First-principles data

Q: What does r2SCAN meta-GGA give for a Fe substitutional on Cu (Fe(Cu)) in Hf3Cu2Zn3 (P-62m, no. 189) (1 in 6)?
A: The ΔE_sub is -0.1 eV.

Q: What does HSE06 hybrid DFT give for a (10-10) slab of BaPt2CuGa4 (R-3m, no. 166) (3.7 Å film)?
A: The calculated VBM–CBM gap is 0.0 eV.

Task: estimate the r2SCAN+rVV10 result for a (10-10) slab of CoPdSb2 (P-3m1, no. 164) (13.7 Å film).
Answer: surface energy 1.2 J m-2

Task: estimate the OFR2 result for a neutral O interstitial in SrZr2Pt2 (I4/mmm) (25-atom cell, from the pure elements) (remark: doubtful: it includes the strain energy of another functional's geometry).
Answer: formation energy -3.4 eV

Task: estimate the HSE06 hybrid DFT result for SrMg5In2 (Immm).
Answer: density of states within about 0.4 eV of the Fermi energy 0.328 states/eV per atom

Task: estimate the r2SCAN meta-GGA result for a neutral Bi-on-Sc antisite defect (Bi(Sc)) (site 2 of 2) in Sc2BiTe (R3m, no. 160) (28-atom cell).
Answer: density of states within about 0.4 eV of the Fermi energy 0.585 states/eV per atom

Task: estimate the r2SCAN meta-GGA result for a Re substitutional on Ti (Re(Ti)) in Ti3Se4 (P63/m, no. 176) (1 in 12).
Answer: ΔE_sub 3.2 eV

Q: What does TM give for Ge substituting for In in Sc2InN3 (P2/m) (1 in 4) (remark: doubtful: it includes the strain energy of another functional's geometry)?
A: The ΔE_sub is 1.0 eV.

Q: What does r2SCAN meta-GGA give for NpAsSe (P4/nmm)?
A: The density of states within about 0.4 eV of the Fermi energy is 0.674 states/eV per atom, the spin polarization near the Fermi level is 76.02 % and the maximum atom-resolved spin moment is 3.603 μ_B.

Q: What does HISS give for ordered In0.4Al0.6As (Cm, no. 8)?
A: The calculated VBM–CBM gap is 2.1 eV.

Task: estimate the HSE06 hybrid DFT result for a Ra substitutional on K (Ra(K)) in rhombohedral KNbO3 (R3m, no. 160) (1 in 7) (remark: doubtful: it includes the strain energy of another functional's geometry).
Answer: ΔE_sub -1.0 eV

Task: estimate the vdW-DF3-opt2 result for Li2La4AgAuO4Se4 (I-42m).
Answer: electron effective mass 0.26 m0

Task: estimate the r2SCAN meta-GGA result for a Bi substitutional on Sn (Bi(Sn)) in TaSn2 (P3112, no. 151) (1 in 18).
Answer: density of states within about 0.4 eV of the Fermi energy 0.408 states/eV per atom

Task: estimate the GGA-PBEsol result for a neutral As self-interstitial (As(i)) in ZnMnAsO (P4mm, no. 99) (32-atom cell) (remark: doubtful).
Answer: density of states within about 0.4 eV of the Fermi energy 0.341 states/eV per atom

Task: estimate the HISS+SOC result for the (010) surface of RbC (Pnma) (4.7 Å film).
Answer: ionization potential 4.0 eV

Q: What does r2SCAN meta-GGA give for the (001) surface of EuHfS3 (Pnma) (12.9 Å film)?
A: The surface energy is 0.7 J m-2.

Task: estimate the MACE-MPA-0 (machine-learned potential) result for HfZrRuRh (F-43m).
Answer: aggregate compressional wave velocity VP 4.627 km s⁻¹, S-wave velocity of the polycrystalline material 2.054 km s⁻¹ and elastic-constant Debye temperature TD 265.6 K

Task: estimate the r2SCAN meta-GGA result for a neutral Ga monovacancy (V(Ga)) (site 2 of 5) in Y3TiGa12 (P4/mmm, no. 123) (32-atom cell, from the pure elements) (remark: doubtful).
Answer: formation energy 0.4 eV

Task: estimate the HSE06 hybrid DFT result for a neutral Sn-on-S antisite (next to 4 Hg and 2 Sn) in Sn2HgS3 (I4/mmm) (30-atom cell, from the pure elements) (remark: doubtful: it includes the strain energy of another functional's geometry).
Answer: formation energy -0.3 eV

Q: What does GGA-PBEsol give for a (100) slab of BaAgCuSb2 (P4/nmm, no. 129) (9.4 Å film)?
A: The density of states within about 0.2 eV of the Fermi energy is 0.426 states/eV per atom.

Q: What does TASK give for a Co substitutional on Nb (Co(Nb)) in Nb2O5 (C2/m, no. 12) (25% Co)?
A: The net spin magnetization integrated over the cell is 4 μ_B and the maximum atom-resolved spin moment is 2.558 μ_B.

Q: What does r2SCAN+D3(BJ) give for a Cl substitutional on Te (Cl(Te)) in WSTe (P-6m2, no. 187) (1 in 8)?
A: The lattice parameter a is 3.311 angstrom, the unit-cell edge length c is 13.34 angstrom, the average nearest-neighbor distance at the 3-coordinate dopant site is 2.502 angstrom and the volumetric strain based on volume per atom is -1.206 %.

Q: What does HSE06 hybrid DFT give for a (100) slab of ZrCoSi3 (Cmmm, no. 65) (5.7 Å film)?
A: The calculated VBM–CBM gap is 0.0 eV.

Task: estimate the PET-OMat-S (machine-learned potential) result for ZrNi6Si4 (P-6m2).
Answer: K0 183 GPa